DFT results

GFN1-xTB (tight binding) gives Si4CGe3 (Amm2, no. 38) a mean atomic volume of 20 Å³ per atom. r²SCAN predicts that Sn2SeTe (P4/mmm, no. 123) has a mass density of 6.160 g cm⁻³, an average nearest-neighbor distance ⟨dNN⟩ of 3.104 Å, an a of 4.390 Å, a lattice constant c of 6.209 Å and an avg. NN distance at the Sn site (6 neighbors) of 3.104 Å. LDA predicts that TiTaW2Mo4 (P4/mmm, no. 123) (+1.5% (001) biaxial strain) has a calculated band gap of 0.0 eV. GW (G0W0@PBE) gives LiF2H (R-3m, no. 166) a calculated direct band gap of 12.45 eV. PBE predicts that TlGaSeTe (Ima2, no. 46) has a mean atomic volume of 30 Å³ per atom. PBE+D3(BJ) gives Al5As2Sb3 (I-4m2, no. 119) (ε_biax = +1.5% in the (001) plane, all other strains zero) a calculated band gap of 0.9 eV. GFN1-xTB (tight binding) predicts that cubic BAs (F-43m) has a mh* (harmonic average over directions) of 0.201 m₀. r2SCAN+D3(BJ) gives Al2AsSb (P-4m2, no. 115) a mh* (harmonic average over directions) of 0.229 m₀, a Hill shear modulus of 38.16 GPa, an E_VRH of 96.17 GPa, an elastic stiffness coefficient c11 of 125.4 GPa and an elastic stiffness coefficient c12 of 25.97 GPa.